{"compound": "gas-phase dissociative electron attachment e⁻ + SnMe2Et → SnMe2 + C2H5⁻", "method": "ωB97M-V//ωB97X-D3(BJ)", "remark": "not checked against measurements", "thermochemical onset at 0 K [eV]": 1.72}
{"compound": "the gas-phase dissociative ionization e⁻ + TiF4(SMe2) → TiF3(SMe2)⁺ + F + 2 e⁻", "method": "r2SCAN-D4//ωB97X-D3(BJ)", "remark": "not checked against measurements", "thermochemical onset at 0 K [eV]": 12.37}
{"compound": "the gas-phase dissociative electron attachment e⁻ + TiCl2(OH) → TiCl(OH) + Cl⁻", "method": "ωB97M-V//ωB97X-D3(BJ)", "remark": "not checked against measurements", "thermochemical onset at 0 K [eV]": 1.06}
{"compound": "IrH(PF3)2⁻ + PF3 channel of dissociative attachment to IrH(PF3)3 in the gas phase", "method": "PBE0-D3(BJ)//ωB97X-D3(BJ)", "remark": "not checked against measurements", "thermochemical onset at 0 K [eV]": 0.14}